Computed values

crystal, theory, remark, gate dielectric density [g/cm³], high-frequency dielectric constant of the insulator
GaN–amorphous Ga0.7Sc0.3O1.5 interface, r²SCAN, a learned potential made the glass, 4.45, 3.51